Calculated properties

| compound | case | theory | remark | coverage-induced shift of the transition-state energy from its clean-surface value, both relative to the gas phase [eV] |
|---|---|---|---|---|
| reaction Rh(C2H4)2(Cp)* → Rh(C2H4)2* + (Cp)* on Rh(111) precovered with 1.9 (Cp) per nm² | 1.57 nm² cell | RPBE//rev-vdW-DF2 | the clean surface's value is doubtful; only an estimate, as no saddle converged | 1.04 |